Computed values

According to vdW-DF-cx, Li$_{7}$Au$_{2}$ (space group P$\bar{3}$1m, no. 162) (remark: doubtful: it includes the strain energy of another functional's geometry) has an enthalpy of formation of -0.22 eV/atom.

According to DFT (r2SCAN), YAgCd (space group C2/m) (remark: doubtful: it relaxed to a cell whose proportions differ from the given one's by over 8%) has an enthalpy of formation of -0.33 eV/atom.

At the PBEsol+D3(BJ) level, Ga4SbAs3 (space group P63mc) (remark: doubtful: it includes the strain energy of another functional's geometry) shows an enthalpy of formation of -0.18 eV/atom.

According to DFT (PBEsol), Y2Sc2BiSe3 (space group Cmmm) has an enthalpy of formation of -1.50 eV/atom.

At the DFT (r2SCAN) level, Zr$_{6}$CuGa$_{2}$ (space group P$\bar{6}$2m, no. 189) shows an enthalpy of formation of -0.36 eV/atom.

At the DFT (PBEsol) level, ZrGe (space group Pnma) shows an enthalpy of formation of -0.91 eV/atom.

According to PET-MAD-S 1.6 (machine-learned potential), TiRh$_{6}$Au$_{2}$ (space group Immm, no. 71) has an enthalpy of formation of -0.23 eV/atom.

At the vdW-DF3-opt1 level, Ga$_{2}$TeS (space group P3m1, no. 156) (P3m1-ordered, unlike-pair fraction 17%) (remark: doubtful: it includes the strain energy of another functional's geometry) shows an enthalpy of formation of -0.45 eV/atom.